Computed values

Within r2SCAN meta-GGA, the Σ77 (8-23)[11-2] symmetric tilt grain boundary in CsCl-type NiAl (remark: not checked against measurements) is found to have a grain boundary energy per unit area of 1.3 J/m2 and an area-normalized excess volume of 0.36 Å. Within RPBE, the FCC Al symmetric tilt grain boundary (Σ29, tilt axis [11-2], plane (423)) (remark: the same calculation in r2SCAN missed its lab check) is found to have a grain boundary energy per unit area of 0.504 J/m2. the Σ51 (551)[1-10] symmetric tilt grain boundary in bcc W was studied in RPBE (remark: the same calculation in r2SCAN missed its lab check; may depend on the cell's size), where its grain boundary energy per unit area equals 2.104 J/m2. Within r2SCAN meta-GGA, the (101) twin domain boundary in β-Ga2O3 (remark: not checked against measurements) is found to have a grain boundary energy per unit area of 0.274 J/m2 and a BFV (boundary free volume per unit area) of 0.02 Å. Within DFT (PBEsol), the Σ51 (117)[1-10] symmetric tilt grain boundary in bcc Mo (remark: the same calculation in r2SCAN missed its lab check) is found to have a grain boundary energy per unit area of 2.089 J/m2. the Σ3 (110)/(114)[1-10] asymmetric tilt grain boundary in fcc Ir was studied in DFT (PBEsol) (remark: the same calculation in r2SCAN missed its lab check), where its grain boundary energy per unit area equals 1.217 J/m2. the Σ25 (534)[11-2] symmetric tilt grain boundary in rock-salt TiN was studied in RPBE (remark: not checked against measurements), where its grain boundary energy per unit area equals 2.174 J/m2. the asymmetric [111] tilt grain boundary in fcc Cu with misorientation angle 49.1° and boundary planes (0 1 -1)/(-4 5 -1) was studied in DFT (PBEsol) (remark: not checked against measurements), where its grain boundary energy per unit area equals 1 J/m2. Within DFT (PBEsol), the asymmetric 61.9° grain boundary (1 -5 5)/(-7 -1 1) (Σ17) in CsCl-type RuAl (remark: not checked against measurements; a lower structure may exist) is found to have a grain boundary energy per unit area of 1.63 J/m2. Within RPBE, the (31-43) TB in h.c.p. Ti (remark: the same calculation in r2SCAN missed its lab check; may depend on the cell's size; the boundary is a wide layer) is found to have a grain boundary energy per unit area of 0.686 J/m2. the Σ13(431) symmetric tilt boundary about [-111] in face-centered cubic silver was studied in r2SCAN meta-GGA (remark: this method missed its lab check), where its grain boundary energy per unit area equals 0.538 J/m2 and its area-normalized excess volume equals 0.35 Å. Within DFT (PBEsol), the (10-11) twin boundary in WC-type WC (remark: not checked against measurements) is found to have a grain boundary energy per unit area of 2.173 J/m2.